1. Sc₂Pr₂CaO₇ (Cmc2₁): r2SCAN+rVV10 mean atomic volume 13.7 Å³/atom
2. Cs2NaTa2As4O12Cl (Fd-3): r²SCAN mean atomic volume 20.2 Å³/atom
3. Bi₆Ca₄O₁₃ (Amm2): r²SCAN mean atomic volume 16.3 Å³/atom
4. Mg₇Si₂As₂ (Fd3̄m): r2SCAN+rVV10 mean atomic volume 22.1 Å³/atom
5. 6H perovskite Fe₂Ba₃TeO₉: GGA-PBEsol mean atomic volume 13.3 Å³/atom
6. Mo₂Ti₃N₅ (P6₃/mmc): r²SCAN mean atomic volume 9.7 Å³/atom
7. Hf₂BN (R3m): r²SCAN mean atomic volume 12.4 Å³/atom
8. Na2CdSiSe4 (Pmn21): r²SCAN mean atomic volume 28.2 Å³/atom